DFT results

a shorted capacitor of wurtzite Al0.67Sc0.33N (0001) between Ru(0001) electrodes, 8 cation planes thick, ordered alloy with zigzag chains of the rarer cation, hcp Ru strained to fit the film, abrupt single-domain model, with 1/3 N removed for each outermost cation at its top interface, polarized toward the top interface, planes counted from the interface that the polarization points away from | r2SCAN+rVV10 (remark: not checked against measurements) | local density of states at the Fermi energy in cation plane 7 0.019 per eV per cation | local density of states at the Fermi energy in cation plane 8 0.084 per eV per cation